Calculated properties

When a scandium-for-nickel substitution (Sc$_\text{Ni}$) in L12 Ni$_3$Ge (space group Pm$\bar{3}$m) (sublattice concentration 1/24) is calculated with PBEsol, the average DOS within approximately ±0.4 eV of the Fermi level is 0.586 states/eV per atom.